First-principles data

According to PBE+D3(BJ), SnGeSi₈C₁₀ (P1) (remark: doubtful: it includes the strain energy of another functional's geometry) has a mixing enthalpy with respect to Cm SnSi₄C₅ and Cm GeSi₄C₅ of 4.840 meV/atom.